First-principles data

PtAuS2 (No. 10) was studied in HSE (remark: doubtful: it includes the strain energy of another functional's geometry), where its ΔE_f equals -0.3 eV atom⁻¹. Within GGA-PBEsol, LuBiO2 (No. 166) is found to have a V/N of 17 A^3/atom. Within PET-OMat-S (machine-learned potential), Fe4CoPdMn2 (I4/mmm) is found to have a V/N of 12 A^3/atom. Within r²SCAN, BaCdSbF (P4/nmm) is found to have a frequency of the lowest Γ-point optical mode (negative values denote imaginary frequencies) of 49.48 1/cm.